hybrid DFT (HSE06) gives K2Li2SeTe in P4mm, no. 99 a computed band gap of 3.2 eV.

DD-r2SCANH predicts that MgSrNF in R3m, no. 160 has a computed band gap of 3.4 eV.

r2SCAN+D3(BJ) gives K3P in P6/mmm, no. 191 a density of states within about 0.2 eV of the Fermi level of 0.600 states/eV per atom and a mean Fermi velocity of 1.139 10⁵ m/s.

rVV10 predicts that AsFCl2 in Cm, no. 8 (at 3 GPa) has a longest distance from Cl to its first shell of neighbours of 2.266 Å and a change in volume of -14.32 %.